Relaxed structures from a DFT study of the gas-phase silylation MnCp2 + SiH4 → Mn(SiH3)Cp + CpH

They can include metastable forms and fragments. Learned potentials proposed many of the starting structures.

A free molecule (5 C, 8 H, 1 Mn and 1 Si atoms, sextet), relaxed in ωB97X-D3(BJ):
15
pbc="F F F"
Mn -0.026 0.494 0.269
C 0.974 -0.847 -1.384
H 1.789 -0.477 -2.007
C 1.112 -1.524 -0.139
H 2.053 -1.763 0.359
C -0.191 -1.852 0.33
H -0.424 -2.387 1.252
C -1.135 -1.379 -0.624
H -2.218 -1.486 -0.562
C -0.415 -0.757 -1.684
H -0.85 -0.306 -2.576
Si -0.146 2.677 1.474
H 0.247 2.589 2.916
H 0.743 3.733 0.894
H -1.514 3.284 1.482

The products' complex (10 C, 14 H, 1 Mn and 1 Si atoms, sextet), relaxed in ωB97X-D3(BJ):
26
pbc="F F F"
Mn -0.594 -0.254 0.088
C 2.073 0.375 0.521
H 2.399 -0.369 1.251
C 1.937 0.133 -0.933
H 2.149 -0.815 -1.431
C 1.521 1.277 -1.53
H 1.33 1.419 -2.595
C 1.426 2.369 -0.504
H 2.202 3.134 -0.706
C 1.741 1.663 0.783
H 1.74 2.146 1.762
C -1.904 -2.076 1.085
H -2.768 -1.863 1.717
C -1.929 -2.265 -0.32
H -2.815 -2.229 -0.955
C -0.593 -2.486 -0.761
H -0.281 -2.694 -1.786
C 0.257 -2.443 0.382
H 1.332 -2.622 0.388
C -0.554 -2.176 1.522
H -0.205 -2.1 2.553
Si -1.976 1.845 0.007
H -1.903 2.606 -1.288
H -3.443 1.631 0.222
H -1.604 2.886 1.027
H 0.464 2.908 -0.502
